Simulation summary

crystal & system & functional & remark & result \\
\hline
acetylacetone (enol) adsorbed on β-Si3N4(0001) with 6.0 F and 6.0 NH per nm² & coverage 0.67 per nm², intact & r²SCAN+rVV10 & not checked against measurements & adsorption energy, defined as E(adsorbate/surface) − E(surface) − E(free adsorbate) -0.62 eV \\
hydroxylated monoclinic HfO$_2$($\bar{1}$11) surface (2.3 terminal OH/nm², 2.3 bridging OH/nm²) & Hf atom (in C12H27HfO3; bonded to 3 O, and to 2 O of the surface) of the adsorbed product of the step O-H* + Hf(OtBu)4 → O-Hf(OtBu)3* + tBuOH, coverage 0.76 per nm² & PBEsol ΔSCF on r²SCAN+rVV10 geometries & not checked against measurements; the product may have lower forms; less sure for a transition metal in a compound & core-level Hf 4f7/2 binding-energy shift (relative to Hf bonded to 4 O in gaseous Hf(OtBu)4) 0.25 eV \\